SevenNet-l3i5 (machine-learned potential) gives RbKSc2P2O (I4mm) (remark: without LO-TO splitting) a highest-frequency Γ mode without LO–TO splitting of 357 cm^-1.